Computed values

With GGA-PBEsol, we obtain for CoIn2GeO6 (R3) an E_form of -1.46 eV atom⁻¹. With r²SCAN, we obtain for In6GaAs7 (R3, No. 146) an E_form of -0.40 eV atom⁻¹. With GGA-PBEsol, we obtain for InCuGaF6 (P312) an E_form of -2.01 eV atom⁻¹. Calculations on Ba2GaO4 (I4/mmm, No. 139) with GGA-PBEsol yield an E_form of -2.25 eV atom⁻¹. With SG4, we obtain for Al4N2PAs (Pmm2, No. 25) (remark: doubtful: it includes the strain energy of another functional's geometry) an E_form of -0.13 eV atom⁻¹. Calculations on MnPd3Ni4 (Immm, No. 71) with BEEF-vdW (remark: doubtful: it includes the strain energy of another functional's geometry) yield an E_form of -0.05 eV atom⁻¹. With GGA-PBEsol, we obtain for Y3PtLi2 (P-3m1, No. 164) an E_form of -0.38 eV atom⁻¹. Calculations on WTiTe4 (Cmm2) with HSE (remark: doubtful: it includes the strain energy of another functional's geometry) yield an E_form of -0.36 eV atom⁻¹. Calculations on FeSn5 (I4/mcm) with GGA-PBEsol yield an E_form of 0.08 eV atom⁻¹. With GGA-PBEsol, we obtain for Cd2HgMg2S4Se (C2, No. 5) (C2 order with 61% unlike pairs) an E_form of -0.76 eV atom⁻¹. With AM05, we obtain for Nb3WCo2Ge3 (Amm2, No. 38) (remark: doubtful: it includes the strain energy of another functional's geometry) an E_form of -0.41 eV atom⁻¹. With PET-MAD-S 1.6 (machine-learned potential), we obtain for Sc3BP4 (R3m) an E_form of -0.63 eV atom⁻¹. Calculations on V4Fe5Ge (P4/mmm, No. 123) with MS-B86bl (remark: doubtful: it includes the strain energy of another functional's geometry) yield an E_form of -0.16 eV atom⁻¹. With r²SCAN, we obtain for Zr3VAu2 (Cm, No. 8) an E_form of -0.26 eV atom⁻¹. Calculations on TiNb3C2P2 (P3m1) with RPA@r²SCAN yield an E_form of -0.96 eV atom⁻¹. With WC, we obtain for Ti3Pb (Cmcm, No. 63) (remark: doubtful: it includes the strain energy of another functional's geometry) an E_form of -0.09 eV atom⁻¹.